* tetragonal (P42/nmc) HfO2 with Ta on 3.12% of the cation sites and N on 1.56% of the anion sites, stress-free, one quasi-random Hf31TaO63N cell: r²SCAN+rVV10 (remark: the tetragonal cell is distorted, and is tetragonal only on average) average effective coordination number of Ta 4.9, average length of bonds to Ta 1.971 Å, average effective coordination number of Hf 6.5, average length of bonds to Hf 2.128 Å, average effective coordination number of O 3.3, average length of bonds to O 2.125 Å
* rutile TiO2 with 1 La for Ti and 1 Ta for Ti in 16 formula units, lowest arrangement found, stress-free, space group P1: r²SCAN+rVV10 (remark: not checked against measurements; the rutile cell is partly reconstructed; the rutile cell can't hold a distortion that may lower it) effective CN of Ta atoms 5.9, maximum Ta displacement from the ideal position 0.13 Å, mean La–X distance (X = bonded atom) 2.311 Å, min. La bond length 2.247 Å, effective CN of La atoms 6.1, maximum La displacement from the ideal position 0.38 Å
* Hf₀.₅Zr₀.₅O₂, tetragonal, S.G. P42/nmc, cation sites 6.25% Ga and 6.25% Ta, stress-free, Hf₁₄Zr₁₄Ga₂Ta₂O₆₄ SQS supercell, one configuration: r²SCAN+rVV10 average effective coordination number of Ta 6.1, average length of bonds to Ta 2.024 Å, average effective coordination number of O 3.0, average length of bonds to O 2.102 Å
* Hf₀.₅Zr₀.₅O₂, tetragonal, S.G. P42/nmc, cation sites 3.12% In and 3.12% Ta, stress-free, Hf₁₅Zr₁₅InTaO₆₄ SQS supercell, one configuration: r²SCAN+rVV10 average effective coordination number of Ta 5.0, average length of bonds to Ta 1.969 Å, average effective coordination number of O 3.2, average length of bonds to O 2.137 Å